Computed values

HSE06 (partly with r²SCAN force constants) + T-matrix and Boltzmann transport predicts that Pb_{Zn} in GaInZnO₄ (R3m) (ordered approximant, +2 charged defect, excl. free-carrier scattering, directional avg.) (remark: the same calculation in r2SCAN missed its lab check on dopants that give free carriers; the defect's scattering is probably a little low; the real, disordered material conducts heat much less well) has a threshold defect concentration (10% decrease in lattice thermal conductivity κ_lat, 300 K) of 1.5e+19 cm^-3 and a threshold defect concentration (50% decrease in lattice thermal conductivity κ_lat, 300 K) of 3.6e+20 cm^-3.
PBEsol (partly with r²SCAN force constants) + T-matrix and Boltzmann transport predicts that Re_{C} in diamond (C) (q = +1, 2S = 2, no scattering by free electrons or holes) (remark: the same calculation in r2SCAN missed its lab check on dopants that give free carriers; leaves out scattering by the defect's spin or reorientation; from a small supercell, whose images affect the defect strongly) has a threshold defect concentration (10% decrease in lattice thermal conductivity κ_lat, 300 K) of 1.2e+18 cm^-3 and a threshold defect concentration (50% decrease in lattice thermal conductivity κ_lat, 300 K) of 1.5e+19 cm^-3.